compound  symmetry  theory  formation energy per atom [eV atom⁻¹]  observed
SrN  C2/m  r2SCAN  -0.68  -
(PH3Cl2)(BrCl)  Cm  r2SCAN+D3  -0.36  -
TiCoB  Pnma  PBE  -0.67  -
Cd3TeO6  P2_1/c  PBE  -1.07  -
Ag2BiTeI3  Amm2  r2SCAN+rVV10  -0.31  -
SrSn2As2  R-3m  HSE06  -0.58  -
cubic RbClO4  F-43m  r2SCAN  -0.71  RbClO4 (Pnma): formation enthalpy -103.87 kcal/mol, or -0.75071 eV/atom (298 K)
KMo2F7  C2  r2SCAN  -2.66  -
BaGa2Se4  P4/nbm  PBE  -1.10  -
MnFePt2  P4/mmm  r2SCAN  -0.51  -
MnSe2  Pnnm  r2SCAN+rVV10  -0.60  MnSe2 (Pa-3): formation enthalpy -40 kcal/mol, or -0.578 eV/atom
Cs2Li2Hg3S5  Cm  r2SCAN+rVV10  -0.87  -